{"formula": "Al4PN3", "sg": "#221", "xc": "RPA@r2SCAN", "remark": "doubtful: the cell and its end members may not have kept one structure", "formation energy referenced to the Fm-3m phases of AlN and AlP [meV/atom]": 567.0}